Computed values

HSE06 run on α-quartz SiO2 (P3_221, #154), platinum incorporated on the silicon sublattice, total magnetic moment 1 μB for q = -1 and 0 μB for q = -2, metastable configuration at q = -2 finished: generalised configuration coordinate offset ΔQ between the -1 and -2 charge states = 3.10 amu^½ Å, maximum atomic displacement between charge states -1 and -2 = 0.32 Å